Crystal & Method & Remark & Singlet transition-state energy without ZPE relative to the free reactants [kJ mol⁻¹] \\
\hline
Ta(CH3)3Br2 + Al(CH3)3 → Ta(CH3)4Br + Al(CH3)2Br (gas-phase ligand exchange) & PBE0-D3(BJ) on a saddle from the learned potential OrbMol-v2 & not checked against measurements; DFT didn't confirm this saddle & -32.6 \\
gas-phase addition of H2S to RuO4 to form RuO3(OH)(SH) & r²SCAN-D4 on a saddle from the learned potential OrbMol-v2 & not checked against measurements; DFT didn't confirm this saddle & 90.6 \\
homogeneous gas reaction B(CH3)3 + SiCl2 → CH3B(CH3)SiCl2CH3 (bond insertion) & PBE0-D3(BJ) on a saddle from the learned potential OrbMol-v2 & not checked against measurements; DFT didn't confirm this saddle & -32.2 \\
gas-phase ligand exchange Mo(CH2CHCH2)Cp(CO)2 + SiH2I2 → MoCpI(CO)2 + SiH2ICH2CHCH2 & PBE0-D3(BJ) on a saddle from the learned potential OrbMol-v2 & not checked against measurements; DFT didn't confirm this saddle & 106.3 \\